Simulation summary

orthorhombic WSi3O8 [#71] by DFT-HSE06 → electron band mass 1.95 mₑ
Hg2Be4S3Se3 [P3m1] by DFT-r2SCAN → electron band mass 0.25 mₑ
Li2BaSrSb2 [P-3m1] by WC → electron band mass 0.37 mₑ
BaInAs [P3m1] by AK13 → electron band mass 0.39 mₑ
InAl7As5P3 [R3m] by DFT-PBEsol → electron band mass 0.33 mₑ
HfTi2SiC4 [P3m1] by DFT-PBEsol → electron band mass 0.60 mₑ
MgAs2O6 [C2/m] by DFT-HSE06 → electron band mass 0.44 mₑ
RbK2I3 [P-3m1] by vdW-DF2 → electron band mass 0.32 mₑ
cubic LiYC [#216] by DFT-PBEsol → electron band mass 1.43 mₑ
Li2Ga2SeS3 [C2] by HISS+SOC → electron band mass 0.33 mₑ
RbSbTe2 [R-3m] by DFT-PBEsol → electron band mass 0.13 mₑ
Li2AgGa3O6 [C2/m] by DFT-PBEsol → electron band mass 0.49 mₑ
monoclinic Au2SiS3 [#9] by DFT-PBEsol → electron band mass 0.39 mₑ
rhombohedral Zn2Al3InO8 [#166] by r2SCAN+D4 → electron band mass 0.33 mₑ
trigonal HgZn7S7Se [#156] by DFT-r2SCAN → electron band mass 0.18 mₑ
monoclinic Li2HgGeS2Se2 [#5] by DFT-r2SCAN → electron band mass 0.20 mₑ
monoclinic Sn4HgPbS2Te4 [#8] by N12 → electron band mass 0.34 mₑ
orthorhombic Cs2SiAsP [#46] by r2SCAN+D4 → electron band mass 0.57 mₑ
cubic Ba4Te3O [#221] by HSE12 → electron band mass 0.38 mₑ
monoclinic In5Sb3As2 [#5] by DFT-HSE06 (remark: doubtful: the gap is so narrow that the bands may be inverted) → electron band mass 0.02 mₑ
trigonal Zr2PtS3Se3 [#156] by DFT-PBEsol (remark: doubtful: the gap is so narrow that the bands may be inverted) → electron band mass 0.54 mₑ
monoclinic Ba3SiSe2S2O [#8] by r2SCAN+D3(BJ)-ATM (remark: doubtful) → electron band mass 0.90 mₑ
orthorhombic PbCd4Se5 [#44] by DFT (LDA) → electron band mass 0.59 mₑ
tetragonal NaCuHgSiS4 [#82] by DFT-PBEsol → electron band mass 0.18 mₑ
MgPtO3 [Cmcm] by DFT (LDA) → electron band mass 1.16 mₑ
monoclinic Sn2SSe3 [#12] by r2SCAN+D3(BJ) (remark: doubtful) → electron band mass 0.36 mₑ
cubic LiScNiSn [#216] by rVV10 → electron band mass 1.18 mₑ
trigonal BaCaOsO6 [#143] by DFT-PBEsol (remark: doubtful) → electron band mass 1.34 mₑ
triclinic NaGaP2Se3S3 [#1] by DFT (LDA) → electron band mass 0.34 mₑ
tetragonal AuGaS2 [#122] by MVS → electron band mass 0.16 mₑ
monoclinic AgAu2TeSe3I [#8] by DFT-r2SCAN (remark: doubtful) → electron band mass 0.36 mₑ
rhombohedral YIrH6 [#166] by revTPSS → electron band mass 0.62 mₑ